Simulation summary

tungsten in Im-3m, in hydrostatic tension
functional: DFT-r2SCAN
hydrostatic tensile stress (at 0.8% mean linear strain): 7.37 GPa
hydrostatic tensile stress (at 2% mean linear strain): 17.0 GPa
hydrostatic tensile stress (at 4% mean linear strain): 29.7 GPa
hydrostatic tensile stress (at 6% mean linear strain): 39.0 GPa
hydrostatic tensile stress (at 8% mean linear strain): 45.5 GPa
hydrostatic tensile stress (at 10% mean linear strain): 49.9 GPa

GaN in P63mc, wurtzite structure, in hydrostatic tension
functional: RPBE
hydrostatic tensile stress (at 11% mean linear strain): 24.2 GPa
hydrostatic tensile stress (at 11.5% mean linear strain): 24.3 GPa

hafnia in P2_1/c, baddeleyite structure, axes a < b < c, β = 100°, in hydrostatic tension
functional: DFT-r2SCAN
remark: past the peak, where the crystal may have given way
hydrostatic tensile stress (at 3.2% mean linear strain): 12.7 GPa